Computed values

- Ba3SrBi2S [Immm]: r2SCAN+rVV10 formation energy -1.47 eV/atom
- tetragonal MoCr5Si2 [#115]: r2SCAN meta-GGA formation energy -0.16 eV/atom
- orthorhombic MnFeB [#51]: r2SCAN meta-GGA formation energy -0.23 eV/atom
- trigonal Zr4CSb2N [#164]: r2SCAN meta-GGA formation energy -1.08 eV/atom
- Ti2Ir6B [Fm-3m]: r2SCAN meta-GGA formation energy -0.76 eV/atom
- rhombohedral RbBa2IO6 [#148]: r2SCAN meta-GGA formation energy -1.89 eV/atom
- Rh3Pd2B2 [C2/m]: r2SCAN meta-GGA formation energy -0.24 eV/atom
- hexagonal Cs4RbKSb2 [#187]: r2SCAN+rVV10 formation energy -0.56 eV/atom
- Pt2SeS [P-4m2]: r2SCAN meta-GGA formation energy -0.45 eV/atom
- ZnIn2Cl2F2 [C2/m]: r2SCAN+rVV10 formation energy -1.68 eV/atom
- tetragonal ZrTaCo2Ir2Zn2 [#115]: r2SCAN meta-GGA formation energy -0.48 eV/atom
- monoclinic NiRu3As4 [#6]: r2SCAN meta-GGA formation energy -0.32 eV/atom
- Sc2Se2S [C2/m]: r2SCAN meta-GGA formation energy -2.04 eV/atom
- tetragonal HfVAl2 [#123]: r2SCAN meta-GGA formation energy -0.33 eV/atom
- monoclinic NaCaAlF6·H2O [#15]: r2SCAN meta-GGA formation energy -3.14 eV/atom
- SmMn2Si2 [I4/mmm]: r2SCAN meta-GGA formation energy -0.64 eV/atom
- trigonal CsInGa2Cl8 [#147]: r2SCAN+rVV10 formation energy -1.56 eV/atom
- RbK3U2Te6 [C2/m]: r2SCAN+rVV10 formation energy -1.23 eV/atom
- cubic Rb2SbBr6 [#225]: r2SCAN+rVV10 formation energy -1.26 eV/atom
- rhombohedral LaMg2Cu2Sn2 [#166]: r2SCAN meta-GGA formation energy -0.39 eV/atom
- Fr2CeCuCl6 [Fm-3m]: r2SCAN+U formation energy -2.09 eV/atom
- NaLiTb2Se4 [Imma]: r2SCAN meta-GGA formation energy -1.97 eV/atom
- hexagonal Ti4GaPN2 [#187]: r2SCAN meta-GGA formation energy -1.44 eV/atom
- rhombohedral Ca3AuZn8 [#160]: r2SCAN meta-GGA formation energy -0.27 eV/atom